## CuGe2N3 [Cmc21, orthorhombic], carbon substituting for nitrogen
r2SCAN, against HSE06's band edges results
acceptor transition level of the dopant relative to the valence-band maximum: 1.38 eV
deepest defect transition level, from the nearer of the VBM and CBM: 0.12 eV

## Mg2C3 [Pnnm, orthorhombic], boron substituting for carbon
r2SCAN+rVV10, against HSE06's band edges results
acceptor transition level of the dopant relative to the valence-band maximum: 0.73 eV
deepest defect transition level, from the nearer of the VBM and CBM: 0.73 eV

## double perovskite PtMgLa2O6, calcium substituting for lanthanum
r2SCAN+rVV10, against HSE06's band edges results
acceptor transition level of the dopant relative to the valence-band maximum: 0.57 eV
deepest defect transition level, from the nearer of the VBM and CBM: 0.57 eV

## Mg2KHTe2 [P4/mmm, tetragonal], antimony substituting for tellurium
r2SCAN+rVV10, against HSE06's band edges results
acceptor transition level of the dopant relative to the valence-band maximum: 1.13 eV
deepest defect transition level, from the nearer of the VBM and CBM: 1.13 eV

## Al4Ga2AuCu5O12 [P2/m, monoclinic], nitrogen substituting for oxygen
r2SCAN, against HSE06's band edges results
acceptor transition level of the dopant relative to the valence-band maximum: 0.15 eV
deepest defect transition level, from the nearer of the VBM and CBM: 0.15 eV

## AgCuAl2S4 [I-4], P on S's site
r2SCAN+rVV10, against HSE06's band edges results
acceptor transition level of the dopant relative to the valence-band maximum: 1.36 eV
deepest defect transition level, from the nearer of the VBM and CBM: 1.36 eV

## SnMgKRbS4 [I222, orthorhombic], lithium substituting for magnesium
r2SCAN, against HSE06's band edges results
acceptor transition level of the dopant relative to the valence-band maximum: 1.18 eV
deepest defect transition level, from the nearer of the VBM and CBM: 1.18 eV

## Tl2Ta4O11 [R-3c], N on O's site
r2SCAN, against HSE06's band edges results
acceptor transition level of the dopant relative to the valence-band maximum: 0.79 eV
deepest defect transition level, from the nearer of the VBM and CBM: 0.79 eV

## Zn3Ga4Al3Ge3N13 [P63], C on N's site
r2SCAN, against HSE06's band edges results
acceptor transition level of the dopant relative to the valence-band maximum: 0.51 eV
deepest defect transition level, from the nearer of the VBM and CBM: 0.51 eV

## SiSe2 [I-43m, cubic], aluminum substituting for silicon
r2SCAN, against HSE06's band edges results
acceptor transition level of the dopant relative to the valence-band maximum: 0.84 eV
deepest defect transition level, from the nearer of the VBM and CBM: 0.84 eV

## Al7As5S3 [Pmc21, orthorhombic], germanium substituting for arsenic
r2SCAN+rVV10, against HSE06's band edges results
acceptor transition level of the dopant relative to the valence-band maximum: 0.64 eV
deepest defect transition level, from the nearer of the VBM and CBM: 0.64 eV

## Tl4BrCl3 [Im-3m], S on Cl's site
r2SCAN+rVV10, against HSE06's band edges results
acceptor transition level of the dopant relative to the valence-band maximum: 0.84 eV
deepest defect transition level, from the nearer of the VBM and CBM: 0.84 eV

## GeO2 [I41/amd, tetragonal], gallium substituting for germanium
r2SCAN, against HSE06's band edges results
acceptor transition level of the dopant relative to the valence-band maximum: 1.44 eV
deepest defect transition level, from the nearer of the VBM and CBM: 1.44 eV

## ZnMgGeSeBrCl3 [P3m1, trigonal], sulfur substituting for chlorine
r2SCAN+rVV10, against HSE06's band edges results
acceptor transition level of the dopant relative to the valence-band maximum: 0.32 eV
deepest defect transition level, from the nearer of the VBM and CBM: 0.32 eV

## CdLi2SiSe4 [P-421m, tetragonal], silver substituting for cadmium
r2SCAN, against HSE06's band edges results
acceptor transition level of the dopant relative to the valence-band maximum: 0.75 eV
deepest defect transition level, from the nearer of the VBM and CBM: 0.75 eV

## BaO [P63/mmc, hexagonal], cesium substituting for barium
r2SCAN, against HSE06's band edges results
acceptor transition level of the dopant relative to the valence-band maximum: 0.68 eV
deepest defect transition level, from the nearer of the VBM and CBM: 0.68 eV

## SnSr2SiN4 [P21, monoclinic], sodium substituting for strontium
r2SCAN, against HSE06's band edges results
acceptor transition level of the dopant relative to the valence-band maximum: 0.57 eV
deepest defect transition level, from the nearer of the VBM and CBM: 0.57 eV

## Al2MgGeP4 [Pmn21, orthorhombic], silicon substituting for phosphorus
r2SCAN, against HSE06's band edges results
acceptor transition level of the dopant relative to the valence-band maximum: 1.07 eV
deepest defect transition level, from the nearer of the VBM and CBM: 0.99 eV

## LaTeCl [Pnma], S on Cl's site
r2SCAN+rVV10, against HSE06's band edges results
acceptor transition level of the dopant relative to the valence-band maximum: 0.22 eV
deepest defect transition level, from the nearer of the VBM and CBM: 0.22 eV

## NdLi3OTeSe [P4/nmm, tetragonal], nitrogen substituting for oxygen
r2SCAN+rVV10, against HSE06's band edges results
remark: 4f levels left out
acceptor transition level of the dopant relative to the valence-band maximum: 0.24 eV
deepest defect transition level, from the nearer of the VBM and CBM: 0.24 eV

## Ca2SbI [R-3m], Na on Ca's site
a hydrogen-like model (on r2SCAN+rVV10's band mass) results
remark: a hydrogen-like estimate
acceptor transition level of the dopant relative to the valence-band maximum: 0.08 eV
deepest defect transition level, from the nearer of the VBM and CBM: 0.08 eV

## SnPbK2Cl6 [P21/c, monoclinic], sulfur substituting for chlorine
r2SCAN+rVV10, against HSE06's band edges results
acceptor transition level of the dopant relative to the valence-band maximum: 0.67 eV
deepest defect transition level, from the nearer of the VBM and CBM: 0.67 eV

## PbP2N4 [Pna21, orthorhombic], silicon substituting for phosphorus
r2SCAN+rVV10, against HSE06's band edges results
acceptor transition level of the dopant relative to the valence-band maximum: 0.74 eV
deepest defect transition level, from the nearer of the VBM and CBM: 0.74 eV

## olivine-type Mg2SiS4 [Pnma, orthorhombic], lithium substituting for magnesium
r2SCAN+rVV10, against HSE06's band edges results
acceptor transition level of the dopant relative to the valence-band maximum: 0.69 eV
deepest defect transition level, from the nearer of the VBM and CBM: 0.69 eV

## Al8As6S3 [Cmc21, orthorhombic], germanium substituting for arsenic
r2SCAN+rVV10, against HSE06's band edges results
acceptor transition level of the dopant relative to the valence-band maximum: 0.68 eV
deepest defect transition level, from the nearer of the VBM and CBM: 0.68 eV

## AlCsTe2 [I-42d, tetragonal], beryllium substituting for aluminum
r2SCAN, against HSE06's band edges results
remark: relaxed again to a volume 9% larger than its try's
acceptor transition level of the dopant relative to the valence-band maximum: 0.72 eV
deepest defect transition level, from the nearer of the VBM and CBM: 0.72 eV

## GeSi3C4 [P63mc, hexagonal], boron substituting for carbon
r2SCAN+rVV10, against HSE06's band edges results
acceptor transition level of the dopant relative to the valence-band maximum: 0.54 eV
deepest defect transition level, from the nearer of the VBM and CBM: 0.54 eV

## Al2InP3 [Cmc21, orthorhombic], silicon substituting for phosphorus
r2SCAN, against HSE06's band edges results
acceptor transition level of the dopant relative to the valence-band maximum: 0.64 eV
deepest defect transition level, from the nearer of the VBM and CBM: 0.64 eV

## BiAlSiO5 [P21/c], Be on Al's site
r2SCAN, against HSE06's band edges results
acceptor transition level of the dopant relative to the valence-band maximum: 0.98 eV
deepest defect transition level, from the nearer of the VBM and CBM: 0.98 eV

## GaAl5P6 [P31m], Si on P's site
r2SCAN+rVV10, against HSE06's band edges results
acceptor transition level of the dopant relative to the valence-band maximum: 0.83 eV
deepest defect transition level, from the nearer of the VBM and CBM: 0.83 eV

## Ir2Nd2BaH12Te [C2/m, monoclinic], calcium substituting for neodymium
a hydrogen-like model (on r2SCAN's band mass) results
remark: a hydrogen-like estimate; 4f levels left out
acceptor transition level of the dopant relative to the valence-band maximum: 0.01 eV
deepest defect transition level, from the nearer of the VBM and CBM: 0.01 eV

## CuDyO2 [R-3m, rhombohedral], nitrogen substituting for oxygen
r2SCAN, against HSE06's band edges results
remark: 4f levels left out
acceptor transition level of the dopant relative to the valence-band maximum: 1.36 eV
deepest defect transition level, from the nearer of the VBM and CBM: 1.36 eV